{"formula": "ordered Hf0.25Ti0.75O2", "sg": "P-1", "case": "missing O atom (v(O)), 2i site at (0.42, 0.63, 0.65), under the growth conditions most favorable for the defect", "xc": "r²SCAN with HSE06 band edges", "remark": "further charges may be stable", "formation energy with Fermi level in mid gap [eV]": -1.16}